Simulation summary

In5N2P2As (space group R3m) by r2SCAN => lowest ω$_{opt}$(Γ) (< 0 if imaginary) 33.94 1/cm
monoclinic AgCs$_{2}$LiO$_{4}$Th (space group No. 8) by HSE06 => lowest ω$_{opt}$(Γ) (< 0 if imaginary) 44.67 1/cm
rhombohedral CdHfN$_{2}$ (space group No. 166), biaxially strained by +1.6% in the (0001) plane by r2SCAN => lowest ω$_{opt}$(Γ) (< 0 if imaginary) 64.10 1/cm, direction-averaged optical dielectric constant 8.578, direction-averaged n(0) 2.929, birefringence Δn (n$_{e}$ − n$_{o}$) -0.233
SrZnO2 (space group R-3m), -1% biaxial strain in the (10-10) plane by r2SCAN+D4 => lowest ω$_{opt}$(Γ) (< 0 if imaginary) 118.1 1/cm, direction-averaged optical dielectric constant 3.209, direction-averaged n(0) 1.792
hexagonal Au$_{2}$Ba (space group No. 191), cell parameters taken from BaCu$_{2}$ by r2SCAN => lowest ω$_{opt}$(Γ) (< 0 if imaginary) -58.80 1/cm
rhombohedral CuPd$_{2}$Sn$_{4}$ (space group No. 166), biaxially strained by +1.6% in the (10$\bar{1}$0) plane by MACE-MPA-0 (machine-learned potential) => lowest ω$_{opt}$(Γ) (< 0 if imaginary) 46.01 1/cm
tetragonal O$_{3}$W (space group No. 130), ε_[110] = -3%, uniaxial by r2SCAN => lowest ω$_{opt}$(Γ) (< 0 if imaginary) -119.8 1/cm
NaK3ZrSe4 (space group P-43m), on the lattice of NaAg3ZrSe4 by r2SCAN => lowest ω$_{opt}$(Γ) (< 0 if imaginary) -109.9 1/cm, direction-averaged optical dielectric constant 4.058, direction-averaged n(0) 2.014, birefringence Δn (n$_{e}$ − n$_{o}$) 0.000
monoclinic BaO$_{3}$Pd (space group No. 12) by vdW-DF => lowest ω$_{opt}$(Γ) (< 0 if imaginary) 39.22 1/cm
monoclinic Ba$_{3}$CoO$_{6}$ (space group No. 12) by r2SCAN => lowest ω$_{opt}$(Γ) (< 0 if imaginary) 81.01 1/cm
hexagonal Xe (space group No. 194), under 1.5 GPa by HSE06+D3 => lowest ω$_{opt}$(Γ) (< 0 if imaginary) 26.71 1/cm
CaTiO3 (space group R3c) by r2SCAN+D3(BJ) => lowest ω$_{opt}$(Γ) (< 0 if imaginary) 94.81 1/cm, direction-averaged optical dielectric constant 5.288, direction-averaged n(0) 2.300, birefringence Δn (n$_{e}$ − n$_{o}$) -0.078 [expt.: CaTiO3 (Pnma): electronic permittivity 6 (300 K); CaTiO3 (perovskite, Pnma): size of the birefringence 0.017 (at 589 nm); CaTiO3 (perovskite, orthorhombic, Pnma): refractive index 2.38 (at 589 nm)]
Ag2CO3 (space group P21/m), -0.75% biaxial strain in the (010) plane by PET-OMat-S+D3(BJ) (machine-learned potential) => lowest ω$_{opt}$(Γ) (< 0 if imaginary) 20.38 1/cm
BeCdO2 (space group Pmc21) by PBEsol => lowest ω$_{opt}$(Γ) (< 0 if imaginary) 72.35 1/cm
rhombohedral In$_{4}$P$_{3}$Sb (space group No. 160) by LDA => lowest ω$_{opt}$(Γ) (< 0 if imaginary) 31.90 1/cm
Mg2ZnN2 (space group I4/mmm), +2% uniaxial strain along [100] by PBEsol => lowest ω$_{opt}$(Γ) (< 0 if imaginary) 159.1 1/cm, directionally averaged lattice thermal conductivity κ$_{L}$ at room temperature 14.02 W m⁻¹ K⁻¹, phonon thermal conductivity perpendicular to the c-axis at room temperature 12.17 W m⁻¹ K⁻¹, c-axis κ$_{lat}$ at room temperature 17.73 W m⁻¹ K⁻¹, orientation-averaged phonon thermal conductivity at room temperature for isotopically pure material 14.86 W m⁻¹ K⁻¹
hexagonal AlNiP (space group No. 187) by r2SCAN => lowest ω$_{opt}$(Γ) (< 0 if imaginary) 121.0 1/cm
tetragonal CdSe$_{4}$SnZn (space group No. 82), biaxially strained by +2% in the (001) plane by r2SCAN+D3(BJ) => lowest ω$_{opt}$(Γ) (< 0 if imaginary) 58.88 1/cm, direction-averaged optical dielectric constant 7.049, direction-averaged n(0) 2.655
tetragonal GePd$_{5}$Y (space group No. 123) by PET-OMAD-S (machine-learned potential) => lowest ω$_{opt}$(Γ) (< 0 if imaginary) 96.39 1/cm
tetragonal AlPdRhZn (space group No. 99), under 12 GPa by N12 => lowest ω$_{opt}$(Γ) (< 0 if imaginary) 136.6 1/cm
tetragonal AsGaInP (space group No. 115), ε_[001] = -1.5%, uniaxial by GFN1-xTB (tight binding) => lowest ω$_{opt}$(Γ) (< 0 if imaginary) 30.39 1/cm
tetragonal BaCuFeO$_{5}$Y (space group No. 99), ε_[001] = +2%, uniaxial by r2SCAN (remark: not the ground state) => lowest ω$_{opt}$(Γ) (< 0 if imaginary) 87.66 1/cm
In3Al2P5 (space group R3m) by PBEsol => lowest ω$_{opt}$(Γ) (< 0 if imaginary) 41.27 1/cm
HfZrSi (space group P4/nmm) by HISS => lowest ω$_{opt}$(Γ) (< 0 if imaginary) 103.0 1/cm
CaGa2Se2Te2 (space group C2) by PET-OMAD-S (machine-learned potential) => lowest ω$_{opt}$(Γ) (< 0 if imaginary) 55.41 1/cm
Sc4As3Se (space group Cmmm) by HSE06 => lowest ω$_{opt}$(Γ) (< 0 if imaginary) 105.6 1/cm
orthorhombic O (space group No. 63) by rVV10 => lowest ω$_{opt}$(Γ) (< 0 if imaginary) 100.6 1/cm
Mg3Ga (space group I4/mmm) by r2SCAN => lowest ω$_{opt}$(Γ) (< 0 if imaginary) 126.4 1/cm
rhombohedral GaNTi$_{2}$ (space group No. 166) by PET-OMAD-S (machine-learned potential) => lowest ω$_{opt}$(Γ) (< 0 if imaginary) 132.4 1/cm
rhombohedral Si$_{5}$Sn$_{3}$ (space group No. 160) by MACE-MPA-0 (machine-learned potential) => lowest ω$_{opt}$(Γ) (< 0 if imaginary) 49.17 1/cm
trigonal Ni$_{2}$Pt$_{7}$ (space group No. 162), biaxially strained by +0.8% in the (11$\bar{2}$0) plane by MEAM (force field) => lowest ω$_{opt}$(Γ) (< 0 if imaginary) 71.93 1/cm
hexagonal Ni$_{2}$Si$_{3}$ (space group No. 194) by HSE06 => lowest ω$_{opt}$(Γ) (< 0 if imaginary) 101.4 1/cm